r²SCAN+U predicts that triclinic MgGe₄V₂O₁₂ (P1) has a ρ_calc of 4.43 g cm⁻³ and a ΔE vs. competing phases of 43 meV/atom.
r²SCAN+rVV10 predicts that Cu2SiTe2Se (Cmc21) has a ρ_calc of 5.69 g cm⁻³, a ΔE vs. competing phases of 63 meV/atom and a cohesive energy Ec of 3.61 eV per atom.
r²SCAN+U gives Co5Fe3(PO4)6 (P-1) a ρ_calc of 4.18 g cm⁻³ and a ΔE vs. competing phases of 26 meV/atom.
r²SCAN+rVV10 predicts that hexagonal LuPt₂Cu₃ (P6/mmm) has a ρ_calc of 13.58 g cm⁻³, a ΔE vs. competing phases of 63 meV/atom, a cohesive energy Ec of 5.43 eV per atom and a density of states at the Fermi level of 0.28 per eV per atom.